Simulation summary

crystal, space group, functional, bulk elastic modulus [GPa]
orthorhombic ZnNi4O8, "Imm2, orthorhombic", r2SCAN+U, 154
triclinic Cs4Al2O4(O2), "P-1, triclinic", r2SCAN, 28
GaSbO4, P21/c, r2SCAN, 205
hexagonal InGaO3, -, r2SCAN, 198
tetragonal CsMnBi, "P4/nmm, tetragonal", r2SCAN+rVV10, 20
tetragonal Na5Ba2Te2, "P4/nmm, tetragonal", r2SCAN, 14
orthorhombic Ca2HfO4, "Pbam, orthorhombic", r2SCAN, 136
monoclinic HfTi2Nb3, "C2/m, monoclinic", PBEsol, 136
rhombohedral MgSi(BO3)2, "R-3, rhombohedral", r2SCAN, 179
monoclinic Mg2Cd2Te3Se, "C2, monoclinic", r2SCAN+rVV10, 43
cubic InGa3Sb4, "P-43m, cubic", r2SCAN+rVV10, 53
monoclinic Ta10Sb5As2Te, "Pm, monoclinic", r2SCAN+rVV10, 121
hexagonal LiVMo2Se6, "P63/mcm, hexagonal", r2SCAN, 45
Cu2NiO2, C2/c, r2SCAN+U, 82
monoclinic Ti3ReO8, "P2/m, monoclinic", r2SCAN, 228
TlSiSe3, R-3, r2SCAN+rVV10, 31
cubic YZr3N4, "Pm-3m, cubic", r2SCAN, 238
rhombohedral monocalcium aluminate, "R3, rhombohedral", r2SCAN, 49
CdZn3Sb2Te3, P2221, r2SCAN+rVV10, 46
rhombohedral Bi6UO12, "R-3, rhombohedral", r2SCAN, 55
rhombohedral InSiPS, "R3m, rhombohedral", r2SCAN+rVV10, 36
Na3Au5S4, Ccc2, r2SCAN, 35
orthorhombic Be2B2O5, "Cmc21, orthorhombic", r2SCAN, 185
rhombohedral rubidium lead fluoride, "R3c, rhombohedral", r2SCAN+rVV10, 34